Simulation summary

r²SCAN+rVV10 predicts that iPrOH adsorbed on amorphous Al2O3 with 7.2 F per nm² (intact molecule, surface coverage 0.90 nm^-2) (remark: not checked against measurements; one small patch, and a learned potential made the glass; the surface is metastable, as it has a lower form) has an adsorption energy, negative when adsorption is favourable of -1.76 eV.
ωB97M-V//r²SCAN+rVV10 gives acetylacetone (enol) adsorbed on bare monoclinic HfO2(001) (coverage 0.95 per nm², intact) (remark: the surface is metastable, as it has a lower form; at best metastable, as a reacted form is lower in r2SCAN+rVV10; a bond of the surface opens) an adsorption energy, negative when adsorption is favourable of -3.05 eV.
rev-vdW-DF2//r²SCAN+rVV10 gives HBr adsorbed on Ge(100)-(2×1), with one H on each dimer atom (coverage 0.78 per nm², intact) (remark: not checked against measurements) an adsorption energy, negative when adsorption is favourable of -0.19 eV.
RPBE//rev-vdW-DF2 gives Al(CH3)3 adsorbed on Al-terminated RuAl(100) precovered with 1.9 tmm per nm² (1.07 nm² cell, tmm: trimethylenemethane) (remark: the same calculation in rev-vdW-DF2 missed its lab check on clean surfaces) a surface binding energy of the adsorbate, E_b (negative if bound) of -0.18 eV and a ΔΔE_ads vs. clean surface (positive = weaker binding) of 0.37 eV.
ωB97M-V//r²SCAN+rVV10 predicts that the TaF5/anatase TiO2(101) adsorption system with a bare substrate (intact molecule, surface coverage 0.86 nm^-2) (remark: not checked against measurements; counts from the monomer, though the vapour can be largely dimers) has an adsorption energy, negative when adsorption is favourable of -2.30 eV.
ωB97M-V//r²SCAN+rVV10 gives Hf(OtBu)4 adsorbed on bare Cu2O(111) (intact molecule, surface coverage 0.81 nm^-2) (remark: not checked against measurements) an adsorption energy, negative when adsorption is favourable of -3.98 eV.
RPA+rSE@PBEsol//r²SCAN+rVV10 predicts that AlMe3 adsorbed on hydroxylated bixbyite Y2O3(111), with 3.1 bridging OH per nm² (intact molecule, surface coverage 0.52 nm^-2) (remark: not checked against measurements; counts from the monomer, though the vapour can be largely dimers) has an adsorption energy, negative when adsorption is favourable of -2.64 eV.
r²SCAN+rVV10 predicts that SiMe3Cl adsorbed on bare monoclinic ZrO2(-111) (intact molecule, surface coverage 0.75 nm^-2) (remark: not checked against measurements; at best metastable, as a reacted form is lower in r2SCAN+rVV10) has an adsorption energy, negative when adsorption is favourable of -0.84 eV.
HSE06-D3//r²SCAN+rVV10 predicts that AlMe2(OiPr) adsorbed on β-Si3N4(0001) with 6.0 F and 6.0 NH per nm² (intact molecule, surface coverage 0.67 nm^-2) (remark: not checked against measurements; counts from the monomer, though the vapour can be largely dimers; at best metastable, as a reacted form is lower in r2SCAN+rVV10) has an adsorption energy, negative when adsorption is favourable of -0.99 eV.
RPBE-D3//r²SCAN+rVV10 predicts that H2O on fluorinated β-phase Ga2O3(010) with terminal and bridging F densities of 2.9 and 8.7 nm⁻² (intact molecule, surface coverage 0.73 nm^-2) (remark: not checked against measurements; the surface is metastable, as it has a lower form) has an adsorption energy, negative when adsorption is favourable of -1.25 eV.
rev-vdW-DF2//r²SCAN+rVV10 predicts that SiHCl3 on substrate-free graphene (intact molecule, surface coverage 0.77 nm^-2) (remark: not checked against measurements) has an adsorption energy, negative when adsorption is favourable of -0.36 eV.
r²SCAN+rVV10 predicts that adsorbed BH3 on TMS-capped α-cristobalite SiO2(101), 2.4 O-TMS/nm² and 2.4 OH/nm² (intact molecule, surface coverage 0.61 nm^-2) (remark: not checked against measurements; distant slab atoms move, so it may depend on the cell's size; one of several forms of this termination; counts from the monomer, though the vapour can be largely dimers; at best metastable, as a reacted form is lower in r2SCAN+rVV10) has an adsorption energy, negative when adsorption is favourable of -0.82 eV.
optB88-vdW//rev-vdW-DF2 gives adsorbed cyclo[C(CHCH3)CHCHCHCH] on the Si-terminated IrSi(011) surface (axes b < a < c) (remark: the same calculation in rev-vdW-DF2 missed its lab check) a surface binding energy of the adsorbate, E_b (negative if bound) of -2.18 eV and an E_form using CH4 gas and H2 gas as references of 6.04 eV.
RPBE-D3//r²SCAN+rVV10 gives Hf(NMe2)4 adsorbed on Si0.5Ge0.5(100)-(2×1), with one Cl on each dimer atom (intact molecule, surface coverage 0.82 nm^-2) (remark: not checked against measurements; one random arrangement of the alloy; at best metastable, as a reacted form is lower in r2SCAN+rVV10) an adsorption energy, negative when adsorption is favourable of -0.19 eV.
r²SCAN+rVV10//rev-vdW-DF2 gives Co(acac)2 adsorbed on Si-terminated CoSi2(111) (acac: acetylacetonate) (remark: the same calculation in rev-vdW-DF2 missed its lab check; may be bound too weakly, as this method favours another spin) a surface binding energy of the adsorbate, E_b (negative if bound) of -2.17 eV and a formation energy relative to Co(s), CH4(g), H2O(g) and H2(g) of 10.21 eV.
rev-vdW-DF2 gives phenol adsorbed on bare Ir(111) (intact molecule, surface coverage 0.98 nm^-2) (remark: the same calculation in r2SCAN+rVV10 missed its lab check) an adsorption energy, negative when adsorption is favourable of -2.11 eV.